At the r2SCAN meta-GGA level, orthorhombic Ag$_3$RbCl$_6$ in Cmmm, orthorhombic shows a D(E) averaged from about 0.2 eV below to about 0.2 eV above E$_F$ of 0.380 states/eV per atom.
At the LDA (VWN) level, hexagonal GaZnTi in P6$_3$/mmc, hexagonal shows a D(E) averaged from about 0.2 eV below to about 0.2 eV above E$_F$ of 0.488 states/eV per atom.
At the rMS-RPBEl level, L12 Pt$_3$Ti in Pm$\bar{3}$m, cubic (-0.5% strain applied along the [001] axis) (remark: doubtful) shows a D(E) averaged from about 0.2 eV below to about 0.2 eV above E$_F$ of 0.359 states/eV per atom.
At the AM05 level, trigonal AuAg$_2$ in P$\bar{3}$m1, trigonal shows a D(E) averaged from about 0.2 eV below to about 0.2 eV above E$_F$ of 0.274 states/eV per atom and an average Fermi velocity of 12.87 10⁵ m/s.
At the r2SCAN meta-GGA level, tetragonal Sn$_2$Nb$_5$V in P$\bar{4}$m2, tetragonal ((100) plane strained biaxially by +1.6%, remaining dimensions unchanged) (remark: doubtful: the cells may differ in a second way, such as a distortion that only some of them made, so their differences needn't come from the stated change) shows a D(E) averaged from about 0.2 eV below to about 0.2 eV above E$_F$ of 1.303 states/eV per atom, a strain energy E$_s$ of 7.888 meV atom⁻¹ and an average in-plane stress (tensile positive) of 5.206 GPa.
At the HSEsol level, purple plague (gold dialuminide) ((111) biaxial strain, ε = -2%) shows a D(E) averaged from about 0.2 eV below to about 0.2 eV above E$_F$ of 0.256 states/eV per atom and an average Fermi velocity of 12.31 10⁵ m/s.
At the SOGGA level, ε-InAu$_3$ ((001) biaxial strain, ε = +1.5%) shows a D(E) averaged from about 0.2 eV below to about 0.2 eV above E$_F$ of 0.323 states/eV per atom and an average in-plane stress (tensile positive) of 1.856 GPa.
According to TASK, tetragonal Al$_6$CrMn in P4/mmm, tetragonal has a D(E) averaged from about 0.2 eV below to about 0.2 eV above E$_F$ of 0.355 states/eV per atom, a spin polarisation of the electronic states near the Fermi level of -18.13 % and a largest on-site spin moment of 2.975 μ_B.
According to vdW-DF2, hexagonal Pd$_3$Zn in P6$_3$/mmc, hexagonal (lattice parameters set to MnPd$_3$ values) has a D(E) averaged from about 0.2 eV below to about 0.2 eV above E$_F$ of 0.963 states/eV per atom.
At the DFT-LDA level, La2PdCu in P4/mmm shows a D(E) averaged from about 0.2 eV below to about 0.2 eV above E$_F$ of 1.026 states/eV per atom and an average Fermi velocity of 3.834 10⁵ m/s.
According to HSE06 hybrid DFT, monoclinic SnInAg in C2/m, monoclinic (uniaxial strain ∥ [001]: +2%, transverse dimensions constant) (remark: doubtful: it relaxed to a cell whose proportions differ from the given one's by over 8%) has a D(E) averaged from about 0.2 eV below to about 0.2 eV above E$_F$ of 0.415 states/eV per atom, a strain energy E$_s$ of 1.863 meV atom⁻¹ and a uniaxial tensile stress (negative in compression) of 1.037 GPa.
At the MS-PBEl level, tetragonal Fe$_4$ZrHf$_3$ in P4/mmm, tetragonal (applied [110]–[001] shear of +1.12%) shows a D(E) averaged from about 0.2 eV below to about 0.2 eV above E$_F$ of 0.178 states/eV per atom.
At the HSE12 level, orthorhombic Ag$_2$W$_2$NbAl$_3$ in Pmm2, orthorhombic (P = 3 GPa) shows a D(E) averaged from about 0.2 eV below to about 0.2 eV above E$_F$ of 0.283 states/eV per atom.
At the SOGGA level, rhombohedral CrVO$_2$ in R$\bar{3}$m, rhombohedral (lattice parameters set to VMoO$_2$ values) shows a D(E) averaged from about 0.2 eV below to about 0.2 eV above E$_F$ of 0.711 states/eV per atom, an average Fermi velocity of 2.786 10⁵ m/s, a spin polarisation of the electronic states near the Fermi level of 17.11 % and a largest on-site spin moment of 2.544 μ_B.
According to HSE06 hybrid DFT, Mg3Y4Co2 in P2/m (+1.5% uniaxial strain along [100]) has a D(E) averaged from about 0.2 eV below to about 0.2 eV above E$_F$ of 0.558 states/eV per atom.
At the vdW-DF3-opt2 level, monoclinic Sn$_2$Zn$_2$Au$_2$Sc$_3$ in Cm, monoclinic shows a D(E) averaged from about 0.2 eV below to about 0.2 eV above E$_F$ of 0.562 states/eV per atom.